Computed values

According to r²SCAN, P substituting for N (next to 3 Nb and 3 Ti) in ZrTiNb2N4 (P3m1) (1 in 16) has a density of states within about 0.4 eV of the Fermi level of 0.322 states/eV per atom.
At the r2SCAN+SOC level, Ti6Pb2O (P-3m1) shows a density of states within about 0.4 eV of the Fermi level of 0.937 states/eV per atom.
At the r²SCAN level, MgV4O10 (Amm2) shows a density of states within about 0.4 eV of the Fermi level of 0.191 states/eV per atom, a spin polarisation near the Fermi level of 94.65 % and a largest spin moment on one atom of 0.663 μB.
According to PBEsol, a neutral Al vacancy in YCuAl2 (C2/m) (36-atom cell) has a density of states within about 0.4 eV of the Fermi level of 0.556 states/eV per atom.
At the r²SCAN level, Bi substituting for Ta (next to 4 Ta and 12 V) in HfTa3V8 (P3m1) (11.1% Bi) shows a density of states within about 0.4 eV of the Fermi level of 1.125 states/eV per atom.
According to HISS, Co3CuAu5In6 (Cm) (close dopant pair) has a density of states within about 0.4 eV of the Fermi level of 0.213 states/eV per atom, a spin polarisation near the Fermi level of -13.15 % and a largest spin moment on one atom of 1.988 μB.
According to SG4, ZrTaSn2S8 (P2/m) has a density of states within about 0.4 eV of the Fermi level of 0.242 states/eV per atom.
According to SOGGA, a neutral Zn-on-Al antisite (6-fold site) in Y3Zn2Al7 (R-3m) (periodic cell with 48 atoms) has a density of states within about 0.4 eV of the Fermi level of 0.350 states/eV per atom.